[a mean-field microkinetic model on r2SCAN+rVV10//rev-vdW-DF2 (worse than guessing on published processes)] thermal ALD of TiSi2 on Si/Ti-terminated C54-TiSi2(131) (axes a < b < c) from TiCl4, then SiHCl3, then H2, doses: 10 Pa for 2 s then 100 Pa for 10 s then 100 Pa for 10 s, with 5 s purges (remark: this model missed its lab check; some by-products' volatility is assumed; etching; that may be false, as this functional puts deposition too far uphill): net Si atom uptake per ALD cycle at 400 °C = -0.87 atoms/nm², net Ti atom uptake per ALD cycle at 400 °C = -0.43 atoms/nm²